## Ca/Nb co-substituted wurtzite GaN with cation-site fractions of 25% Ca and 12.5% Nb, stress-free, one quasi-random Ga30Ca12Nb6N48 cell
DFT-LDA results
remark: the same calculation in r2SCAN+rVV10 missed its lab check
optical permittivity perpendicular to c: 6.58
optical permittivity along c: 6.62

## Na/B co-substituted wurtzite ZnO with cation-site fractions of 8.33% Na and 8.33% B, stress-free, one quasi-random Zn40Na4B4O48 cell
DFT-LDA results
remark: the same calculation in r2SCAN+rVV10 missed its lab check
optical permittivity perpendicular to c: 4.49
optical permittivity along c: 4.56

## w-Zn₀.₆₇Mg₀.₃₃O with 12.5% Sc and 6.25% compensating vacancies on the cation sublattice, stress-free, one quasi-random Zn23Mg16Sc6O48 cell
r2SCAN meta-GGA results
remark: the same calculation in r2SCAN+rVV10 missed its lab check
optical permittivity perpendicular to c: 3.49
optical permittivity along c: 3.55

## w-Zn₀.₆₇Mg₀.₃₃O with 4.17% La and 2.08% compensating vacancies on the cation sublattice, stress-free, one quasi-random Zn29Mg16La2O48 cell
DFT (PBEsol) results
remark: the same calculation in r2SCAN+rVV10 missed its lab check
optical permittivity perpendicular to c: 4.06
optical permittivity along c: 4.15